{"compound": "hexagonal GaTe", "system": "sheet, 1 ML", "method": "PBE+D3(BJ)", "ionization potential (IP) [eV]": 5.33, "observed": "GaTe (C2/m): ionisation energy 4.95 eV"}
{"compound": "SrCaBrCl3", "space_group": "R3m, No. 160", "method": "MACE-MPA-0 (machine-learned potential)", "shear modulus (VRH average) [GPa]": 9.34, "Young's modulus (Voigt–Reuss–Hill average) [GPa]": 25.64, "maximum phonon frequency at Γ (simulation cell) [1/cm]": 174.9}
{"compound": "ScAl5N6", "space_group": "R3", "system": "neutral N vacancy (site 1 of 4), 24-atom cell", "method": "LDA", "remark": "doubtful", "total spin moment m_s of the cell [Bohr magnetons]": 0.418, "highest spin magnetic moment among all atomic sites [Bohr magnetons]": 0.021}
{"compound": "PtNiCu2", "space_group": "C2/m, No. 12", "method": "optB88-vdW", "electronic density of states near the Fermi level (within about 0.2 eV) [states/eV per atom]": 0.603}
{"compound": "YScIn2N4", "space_group": "R-3m, No. 166", "system": "C atom occupying a N lattice site (C_N) (next to 3 In and 3 Sc), 1 in every 16 substituted", "method": "PBE", "lattice constant a [angstrom]": 3.379, "unit cell dimension c [angstrom]": 31.93, "average distance from the dopant site to its 6 nearest neighbors [angstrom]": 2.345, "ΔV/V (per-atom volumes) [%]": 0.695}
{"compound": "CdHgZnSe3", "space_group": "Imm2, No. 44", "system": "neutral Cd vacancy (V_Cd), 30-site supercell, all Δμ = 0 relative to the elemental phases", "method": "PBE", "remark": "doubtful: it includes the strain energy of another functional's geometry", "defect formation energy [eV]": 2.39}
{"compound": "(010) HfTiS4 surface", "space_group": "Pc, No. 7", "system": "18.6-Å-thick slab", "method": "PBE", "ionization potential (IP) [eV]": 6.00}
{"compound": "TiSSe", "system": "As atom occupying a S lattice site (As_S) in a sheet, 1 in every 12 substituted", "method": "PBE", "electron work function [eV]": 5.52}
{"compound": "Pd", "space_group": "Fm-3m", "system": "Au substituting for Pd, 1 in 27", "method": "PBEsol", "substitution energy [eV]": -0.15}
{"compound": "ZrN", "space_group": "P6_3/mmc, No. 194", "system": "C atom occupying a N lattice site (C_N), 1 in every 18 substituted", "method": "PBE", "lattice constant a [angstrom]": 3.198, "unit cell dimension c [angstrom]": 5.504, "average distance from the dopant site to its 6 nearest neighbors [angstrom]": 2.298, "ΔV/V (per-atom volumes) [%]": 0.435}
{"compound": "SnGeSb2Te3Se2", "space_group": "Cm", "method": "PBE", "energy relative to the composition-weighted average of SnGeSb2Te5 and SnGeSb2Se5 in their Cm forms [meV atom⁻¹]": 6.494}
{"compound": "SnGe2SeTe2", "space_group": "P3m1", "system": "(11-20) surface, 4.2 Å film", "method": "PBE", "CBM depth below vacuum [eV]": 3.90}
{"compound": "(11-20) Ga3Al2As2Sb3 surface", "space_group": "R3m, No. 160", "system": "4.3-Å-thick slab", "method": "LDA", "calculated band gap [eV]": 1.28}
{"compound": "ScHf3", "system": "(0001) film, thickness: approx. 10 Å", "method": "PBEsol", "electronic density of states near the Fermi level (within about 0.2 eV) [states/eV per atom]": 1.323}
{"compound": "Ga2SeS", "space_group": "R3m, No. 160", "system": "sheet, 4-layer stack", "method": "PBE+D3(BJ)", "mean NN distance [angstrom]": 2.419, "distance between the outermost atomic planes [angstrom]": 28.14, "average spacing between adjacent layers [angstrom]": 7.801}
{"compound": "VPtSi", "space_group": "F-43m, No. 216", "system": "Al atom occupying a Si lattice site (Al_Si), 25% Al doping", "method": "LDA", "electronic density of states near the Fermi level (within about 0.4 eV) [states/eV per atom]": 0.823}
{"compound": "(001) rock salt HfN surface", "system": "6.7-Å-thick slab", "method": "PBE", "electronic density of states near the Fermi level (within about 0.2 eV) [states/eV per atom]": 0.274}
{"compound": "MoN", "space_group": "P6_3/mmc, No. 194", "method": "LDA (VWN)", "electronic density of states near the Fermi level (within about 0.4 eV) [states/eV per atom]": 0.430}
{"compound": "GaAl2P3", "space_group": "P3m1", "system": "(11-20) surface, 9.6 Å film", "method": "LDA", "CBM depth below vacuum [eV]": 4.86}
{"compound": "Li5In4", "space_group": "P-3m1, No. 164", "system": "Pb atom occupying an In lattice site (Pb_In) (next to 3 In and 11 Li), 1 in every 16 substituted", "method": "vdW-DF", "remark": "doubtful: it includes the strain energy of another functional's geometry", "substitution energy [eV]": 0.27}
{"compound": "Al", "space_group": "I4/mmm, No. 139", "method": "PBEsol", "electronic density of states near the Fermi level (within about 0.4 eV) [states/eV per atom]": 0.391}
{"compound": "WMoSe3Te", "space_group": "P3m1, No. 156", "system": "I atom occupying a Te lattice site (I_Te) (next to 3 Mo), 1 in every 6 substituted", "method": "PBE+D3(BJ)", "lattice constant a [angstrom]": 3.326, "unit cell dimension c [angstrom]": 26.01, "average distance from the dopant site to its 3 nearest neighbors [angstrom]": 2.775, "ΔV/V (per-atom volumes) [%]": 0.048}
{"compound": "(010) Mg5S3Se2 surface", "space_group": "Cm, No. 8", "system": "4.1-Å-thick slab", "method": "PBE", "remark": "doubtful: it includes the strain energy of another functional's geometry", "specific surface energy [J/m2]": 0.44}
{"compound": "CdZn5S3Se3", "space_group": "P3m1", "method": "MACE-MPA-0+D3(BJ) (machine-learned potential)", "ΔE_f [eV/atom]": -0.72}
{"compound": "BiAlS3", "space_group": "P3m1, No. 156", "system": "sheet, 2-layer stack", "method": "HSEsol", "calculated band gap [eV]": 1.11}
{"compound": "Sn3Ge4SiC2", "space_group": "Cm", "method": "PBEsol", "electronic density of states near the Fermi level (within about 0.4 eV) [states/eV per atom]": 0.100}
{"compound": "(010) InGaN2 surface", "space_group": "Pmc2_1, No. 26", "system": "11.8-Å-thick slab", "method": "PBEsol", "remark": "doubtful: it includes the strain energy of another functional's geometry", "specific surface energy [J/m2]": 1.50}
{"compound": "In2TeSe", "space_group": "R3m, No. 160", "system": "sheet, 2-layer stack", "method": "PBE+D3(BJ)", "ionization potential (IP) [eV]": 5.46}
{"compound": "tetragonal CsHF2", "space_group": "I4/mcm", "method": "PBE", "lattice constant a [angstrom]": 6.261, "unit cell dimension c [angstrom]": 7.905, "observed": "a = 6.14, c = 7.84 Å (α, 313 K)"}
{"compound": "NaLaHf2O6", "space_group": "I-42m, No. 121", "method": "PBEsol", "orientationally averaged effective hole mass (harmonic average) [m_e]": 1.138}
{"compound": "(111) face-centered cubic Cu surface", "system": "4.2-Å-thick slab", "method": "revPBE", "remark": "doubtful: it includes the strain energy of another functional's geometry", "specific surface energy [J/m2]": 1.13, "observed": "Cu (fcc, Fm-3m): mean surface energy 1.7 J/m²"}
{"compound": "SiTe2", "system": "In atom occupying a Si lattice site (In_Si) in a sheet, 25% In doping", "method": "PBE", "remark": "doubtful", "electron work function [eV]": 4.96}